We ran transition-state theory on r2SCAN+rVV10 on the reaction Si-CH3 + NH3 → Si-NH2 + CH4 of one molecule with one Si-CH3 bond in hydrogenated amorphous silicon carbide (SiC:H) with 42% H (modelled as Si40C44H60) (at one 1.86 Å bond picked for a low product, with the attacked Si bonded to 4 C, and the leaving C to 3 H and 1 Si at angles of 107°, 113° and 114° to the bond) (remark: not checked against measurements; the glass is a bond-switching model; no tunnelling or back reaction) and found that its log₁₀ A (pre-exponential factor A in s⁻¹, with zero-point correction, 25 °C) is 13.7, its log10(k/s⁻¹) at 400 °C, with the molecule already next to the bond is -6.3, its log10(r/s⁻¹) for the per-bond rate r at 400 °C and an equilibrium gas pressure of 1 bar is -17.6, its log₁₀ A (pre-exponential factor A in s⁻¹, with zero-point correction, 400 °C) is 12.8, its log10(k/s⁻¹) at 900 °C, with the molecule already next to the bond is 1.6 and its log10(r/s⁻¹) for the per-bond rate r at 900 °C and an equilibrium gas pressure of 1 bar is -8.0.